When Zr2CuSb (space group P2_1/m, no. 11) is calculated with r²SCAN, the mean Bader charge (Zr) is 1.35 e, the mean Bader charge (Cu) is -1.28 e and the mean Bader charge (Sb) is -1.42 e.
We ran r²SCAN on Mg2MnAu9 (space group P4/mmm, no. 123) and found that its field gradient Vzz (Mg) is -0.01 ×10²¹ V/m².
We ran r²SCAN on BaCaAu2 (space group Amm2, no. 38) and found that its plasma frequency is 3.79 eV, its rms Fermi velocity is 4.96 ×10⁵ m/s, its resistivity times mean free path is 18.8 ×10⁻¹⁶ Ω m², its lowest plasma frequency is 2.95 eV, its highest plasma frequency is 4.35 eV and its resistivity times mean free path along best axis is 15.4 ×10⁻¹⁶ Ω m².
We ran r²SCAN on Y4Ir7Sn6 (space group Im-3m) and found that its elastic constant (C11) is 269 GPa, its elastic constant (C12) is 91.6 GPa and its elastic constant (C44) is 89.5 GPa.
We ran r2SCAN shifted to the HSE06 gap on IrIn2Ga (space group I4_1/amd, no. 141) and found that its refractive index at long wavelengths is 3.49, its electronic permittivity is 12.2, its refractive index at 589 nm is 3.45, its birefringence at long wavelengths is 0.369, its birefringence at 589 nm is 0.315 and its onset of direct absorption at 1 per μm is 1.37 eV.
We ran r²SCAN on monoclinic Sr2ScSbO6 and found that its shear modulus is 88.5 GPa, its Young's modulus is 224 GPa, its Poisson ratio is 0.27, its density is 5.58 g/cm³, its hydrostatic bulk modulus is 159 GPa and its universal anisotropy index is 0.04. Experimentally, Sr2ScSbO6 (tetragonal) has a density of 5.49 g/cm³.
We ran r²SCAN on Ca2Pt6Si3 (space group P-62m, no. 189) and found that its electrons per atom (filled shells, Pt 5d) is 9.1, its band centre from the Fermi level (filled shells, Pt 5d) is -3.61 eV, its electrons per atom (filled shells, Si 3p) is 2.9 and its band centre from the Fermi level (filled shells, Si 3p) is -4.24 eV.
We ran r²SCAN on Mg4RhIrSi2 (space group P-6m2, no. 187) and found that its shear modulus is 71.4 GPa, its Young's modulus is 176 GPa, its Poisson ratio is 0.23, its density is 5.60 g/cm³, its hydrostatic bulk modulus is 100 GPa and its universal anisotropy index is 0.32.